{"formula": "Ti₂VPd", "sg": "P4₂/mmc", "xc": "r2SCAN meta-GGA", "calculated bandgap energy [eV]": 0.00}
{"formula": "UMoSi", "sg": "Pnma", "case": "(210) slab", "xc": "r2SCAN meta-GGA", "surface energy γ [J/m2]": 2.07}
{"formula": "Fe₄CoAlB₂", "sg": "I4/mcm", "xc": "r2SCAN meta-GGA", "shear modulus [GPa]": 96, "elastic modulus [GPa]": 244}
{"formula": "CuInSnS₄", "sg": "Imma", "case": "(110) slab", "xc": "r2SCAN+rVV10", "ionisation energy [eV]": 5.70}
{"formula": "SbAsTe₃", "sg": "C2/m", "xc": "HSE06 with spin-orbit coupling", "minimum direct gap minus fundamental gap from HSE06 with spin-orbit coupling [eV]": 0.27, "HSE06 band gap reduction due to spin-orbit coupling [eV]": 0.19}
{"formula": "WPt", "sg": "P4/mmm", "case": "(101) slab", "xc": "RPBE", "N adsorption energy (RPBE) [eV]": -0.99}
{"formula": "Mg₃In₂Cl₈", "sg": "C2/m", "xc": "r2SCAN+rVV10", "calculated density [g/cm3]": 2.79, "ΔE vs. competing phases [meV per atom]": 38, "cohesive energy per atom [eV per atom]": 3.45}
{"formula": "Ba₃Al₂Sn₂", "sg": "Immm", "xc": "DFT (PBEsol)", "B_0 [GPa]": 34}
{"formula": "ringwoodite (Mg₂SiO₄)", "xc": "HSE06 with spin-orbit coupling where it matters, over all directions", "electron band mass [m0]": 0.41}
{"formula": "AcH₃", "sg": "Fm-3m", "case": "(111) slab, against: InP", "xc": "HSE06, as a correction to r2SCAN+rVV10", "HSE06 ionisation potential (IP) [eV]": 3.26, "depth of the HSE06 conduction band minimum below the vacuum level [eV]": 2.01}
{"formula": "MgZn₂Te₃", "sg": "Imm2", "xc": "r2SCAN meta-GGA", "net magnetic moment μ [μ_B/atom]": 0.00}
{"formula": "K₂MgBr₄", "sg": "I4/mmm", "xc": "r2SCAN+rVV10", "E_f [eV per atom]": -1.84}